* Ag2HgSnS3Te (No. 8): DFT (LDA) volume 25.1 Å³ per atom
* RhAsTe (No. 198), (001)-oriented surface, 12.3-Å-thick slab: vdW-DF-cx (remark: doubtful: it includes the strain energy of another functional's geometry) surface energy 1.24 J/m²
* Ni2Ge (No. 189), point defect Zn_Ge (site 1 of 2), substituted fraction x = 1/9: DFT-r2SCAN substitution energy 0.81 eV
* Cs2AgGaCl6 (Fm-3m): DFT-r2SCAN formation energy -1.63 eV per atom
* RuPt6Pd (P4/mmm): r2SCAN+SOC density of states within about 0.4 eV of the Fermi level 1.278 states/eV per atom
* Cd5BeS3Te3 (No. 8): DFT-PBEsol volume 26.9 Å³ per atom
* Hf2NiGe2 (No. 12): DFT-r2SCAN shortest distance between two atoms 2.300 Å
* RuCo2Al (No. 225), (110)-oriented surface, 4.1-Å-thick slab: DFT-PBEsol mean distance to the nearest neighbour 2.392 Å, distance between the film's outermost nuclei 2.301 Å, shortest distance between two atoms 2.365 Å
* La3O8 (No. 162): BLYP+U+SOC density of states within about 0.4 eV of the Fermi level 1.617 states/eV per atom
* Ti4IrAu (No. 123), (110)-oriented surface, 6.4-Å-thick slab: HSEsol work function 4.06 eV
* Sc2InN, (10-10) film, about 14 Å thick (on the ordered crystal's own axes), with Ga for the outermost In: DFT-PBEsol mean distance to the nearest neighbour 2.382 Å, height between the outermost atoms 12.72 Å, distance from a replaced site to the nearest atom of the rest of the film 2.946 Å
* Cu2Al2S3Se (C2), Co substituting for Cu, 1 in 8: PBEsol+DMFT largest lasting moment of a d shell in the paramagnet 1.883 μB, largest instantaneous moment of a d shell 1.957 μB
* Cr2Ag2SbS6 (No. 12): DFT (LDA) calculated band gap 0.21 eV
* Ta2VFe3 (No. 194), (10-10)-oriented surface, 4.2-Å-thick slab: DFT-PBEsol density of states within about 0.2 eV of the Fermi level 1.677 states/eV per atom, spin polarisation near the Fermi level -8.81 %, largest spin moment on one atom 1.946 μB
* CdZn4S3Se2 (I-4m2), (100) surface, 3.9 Å film: vdW-DF-C09 calculated smallest direct gap 2.414 eV
* YNi4GaAl2 (No. 166), (10-10)-oriented surface, 5.8-Å-thick slab: HSEsol calculated band gap 0.00 eV
* MgPb2Se3 (No. 164), (10-10)-oriented surface, 3.6-Å-thick slab: DFT-HSE06 mean distance to the nearest neighbour 2.642 Å, distance between the film's outermost nuclei 3.704 Å, shortest distance between two atoms 2.400 Å
* Bi4Ge3O12 (I-43d): r2SCAN+D3(BJ)-ATM formation energy -1.63 eV per atom
* PdAg3 (No. 59), (100)-oriented surface, 4.7-Å-thick slab: DFT-HSE06 calculated band gap 0.00 eV
* BiF2Cl (Cmcm), (001) surface, 14.3 Å film: DFT-r2SCAN surface energy 0.34 J/m²
* BiSb3Se4Te2 (No. 8), nanosheet, 1-layer slab: PET-MAD-S 1.6+D3(BJ) (machine-learned potential) formation energy -0.18 eV per atom
* Pt14BiSi20 (P1), far pair: DFT-r2SCAN density of states within about 0.4 eV of the Fermi level 0.247 states/eV per atom
* Sr2Sb2O2S3 (C2/m), neutral Sb interstitial, 27-atom cell, from the pure elements: DFT-PBEsol formation energy 3.31 eV
* Zr2TiSn2Se10 (No. 12), nanosheet, 2 monolayers: r2SCAN+D3(BJ) cleavage energy 0.35 J/m²